Calculations on Si2N2O (Cmc2_1) (+2% uniaxial strain along [100], other dimensions held) with PET-OMat-S (machine-learned potential) yield a lowest optical phonon at the zone centre (negative if imaginary) of 176.0 cm⁻¹.
With GFN1-xTB (tight binding), we obtain for ZrSi4GeN8 (I-4) (+1.6% biaxial strain in the (001) plane, other dimensions held) a mean electron mass of 0.88 m_e.